First-principles data

- amorphous gallium zinc oxide with an atomic Ga:Zn ratio of 1:1, O atom (bonded to 2 Ga and 1 Zn; 3.53 Å from the defect) at interstitial H (charge +1; as a hydroxyl; nearest metals Ga at 2.4 Å, Zn at 2.6 Å, Zn at 2.6 Å, Ga at 2.6 Å and Zn at 2.7 Å): DFT-r2SCAN (remark: such values missed their lab check; a learned potential made the glass) ¹⁷O quadrupolar coupling constant C_Q 4.75 MHz, asymmetry ηQ of the quadrupole coupling tensor 0.64
- amorphous indium gallium oxide with an atomic In:Ga ratio of 2:1, O atom (neighbours Ga at 2.07 Å (which has 5 O), In at 2.15 Å (6 O), In at 2.23 Å (5 O), In at 2.30 Å (6 O)), no defects, quench #5, broadening = 1 eV, energy calibrated to expt. ZnO peak: r2SCAN with a full core hole (remark: such values missed their lab check; a learned potential made the glass) O K-edge XANES onset energy at σ = 0.25 Mb 531.86 eV, E_centroid (O K-edge XAS, 528–548 eV) 538.19 eV, energy position of peak 1 of 2 in the O K-edge X-ray absorption near-edge structure 534.0 eV, energy of the 2nd of 2 maxima in the oxygen K-edge X-ray absorption spectrum 539.4 eV
- amorphous InGaZnO4, Ga atom (with a share of the trapped electrons; neighbours O at 1.83, 1.86 and 1.87 Å; nearest metal In at 2.75 Å; 1.43 Å from the defect) at an O vacancy with one H 4.0 Å away (charge -1; as H on metal; the missing O was bonded to 1 In, 1 Ga and 1 Zn; the metals nearest to the vacant site are Ga at 1.4 Å, In at 1.7 Å, Zn at 2.2 Å, Zn at 3.3 Å and In at 3.5 Å): LAK ΔSCF on r2SCAN geometries (remark: not checked against measurements; a learned potential made the glass; metals trap two of the electrons, and in HSE06 such forms are almost never as stable as charge +1; without the cell's charged background, about 0.2 eV higher per unit of positive charge) gallium 2p core-level binding energy minus its mean value in the film without defects -0.55 eV
- Co_5 on unpassivated Si(100) p(2×2) (buckled-dimer reconstruction), best structure from the search, no reaction with the substrate: rev-vdW-DF2 (remark: the same calculation in r2SCAN+rVV10 missed its lab check; an atom lies within the surface; the intact adatom is only metastable; rests on an intact structure that is metastable against reacting with the surface) average adatom–adatom binding energy per atom of the cluster, isolated-adatom reference (positive = attractive) 0.38 eV
- Nb/V(110), single adatom at a close-packed step: DFT-PBEsol (remark: the same calculation in r2SCAN+rVV10 missed its lab check on metal adatoms) adsorption energy at the step foot, relative to the free atom (negative = bound) -7.559 eV
- Si0.5Ge0.5(100)-2×1 with one Cl saturating the dangling bond of each dimer atom, etch step (*Ge)(*Si)GeCl2 + HCl(g) → (*Ge)GeCl3 + *SiH (HCl breaking the Ge-Si back bond; once the site has reacted with 1 Cl2), at the Ge initially bonded to Cl at 2.18 and 2.27 Å, Si at 2.44 Å and Ge at 2.52 Å, breaking its 2.44 Å bond, 1.22 nm² cell: rev-vdW-DF2//r2SCAN+rVV10 (remark: not checked against measurements; includes the strain of a crowded layer; one random arrangement of the alloy) reactant adsorption energy (negative if bound) -0.18 eV, reaction energy ΔEr (product relative to isolated reactants) 0.10 eV
- w-AlN, Sb atom occupying a N lattice site, net magnetization 1 μB (q = +5), 0 μB (q = +4), metastable geometry for q = +4: DFT-r2SCAN (remark: one charge is never the lowest (negative U); the spin is unsure; an unsure charge correction; this method missed its lab check) trap level Et − Ev (5+/4+) 0.29 eV, trap depth Ec − Et (5+/4+) 4.61 eV
- rutile SnO2 (P42/mnm), Ga on Sn's site next to Zn on Sn's site, charge -2, spin 1/2, about Cs symmetry: r2SCAN on HSE06 geometries sum of Ga atomic spin populations -0.01 electrons, sum of O atomic spin populations 1.02 electrons, sum of Sn atomic spin populations -0.01 electrons, sum of Zn atomic spin populations 0.00 electrons
- aqueous-phase Si–Si bond scission in the Si(SiH3)2F-SiH3 cluster model of Si through acid hydrolysis by H3O⁺, 3 added explicit waters, c(etchant) = 1 mol/L, along the associative path: DLPNO-CCSD(T)/CBS//B3LYP-D4 plus ωB97M-V/SMD solvation (remark: this method missed its lab check; probably too high, as the hydronium must stay beside the bond) ΔG‡ at 25 °C (maximum rise in G from the reactants or any prior minimum) 184.7 kJ/mol, log10 of the reaction rate per bond in 1/s from the Eyring equation at 25 °C with 1 M etchant -19.6
- α-Al2O3 (R-3c), Zr on Al's site, net spin 0 μB at charge +1 and 1 μB at charge 0: DFT-r2SCAN (remark: such energies were too low in their lab check) vertical emission energy for radiative electron capture at charge state +1 0.63 eV, vertical defect-to-conduction-band transition energy, initial charge 0 2.89 eV, vertical transition energy for radiative hole capture, initial charge state 0 4.27 eV, vertical photoionisation energy for hole release from charge state +1 6.52 eV
- an O vacancy with 2 La in place of 2 Hf beside it near the interface of orthorhombic HfO2(100) on amorphous SiO2, 0.3 Å into the orthorhombic HfO2 from interface 1: HISS (remark: one site in one model; the same calculation in HSE06 missed its lab check) CTL (0/-2) relative to the o-HfO2 VBM 5.60 eV
- the gas-phase dissociation Mg(OH)(hfac) → Mg(OH) + hfac, hfac: hexafluoroacetylacetonato: ωB97M-V//ωB97X-D3(BJ) (remark: not checked against measurements) bond dissociation energy at 0 K 5.41 eV
- reaction 5 Ti(N(CH3)2)4(g) + 3 SiH4(g) → Ti5Si3(s) + 20 CH3NCH2(g) + 16 H2(g): ωB97M(2) with measured sublimation enthalpies and rev-vdW-DF2's formation energy of the solid (remark: the same calculation in ωB97M-V missed its lab check) heat of reaction at 298 K (ΔH) 22.15 eV
- SiH(CH2)(CH3)2 + HCl abstraction channel of the gas-phase Cl + SiH(CH3)3 reaction: ωB97X-D3(BJ) length of the first reactant's carbon–hydrogen bond undergoing reaction 1.10 Å, Mayer bond order in reactant 1 of the C–H bond involved in the reaction 0.93, Hirshfeld (stockholder) charge on the carbon atom at the site of reaction in the first reactant -0.24 e
- hexagonal La2O3 (P-3m1), N on O's site, net spin 1 μB at charge +2 and 0 μB at charge +1: DD-r2SCAN (remark: one charge is never the lowest (negative U)) configuration coordinate displacement ΔQ for the +2/+1 transition 3.64 amu^½ Å, maximum atomic displacement between charge states +2 and +1 0.31 Å
- the gas-phase ligand exchange NiCl2 + Zn(C2H5)2 → Ni(C2H5)Cl + Zn(C2H5)Cl: ωB97X-D3(BJ) length of the first reactant's nickel–chlorine bond undergoing reaction 2.07 Å, Mayer bond order in reactant 1 of the Ni–Cl bond involved in the reaction 1.15, Ni Hirshfeld charge (first reactant) 0.41 e, Zn–C bond length (reacting bond, second reactant) 1.96 Å, Zn-C Mayer BO (reacting bond, reactant 2) 0.97, Zn Hirshfeld charge (reactant 2) 0.48 e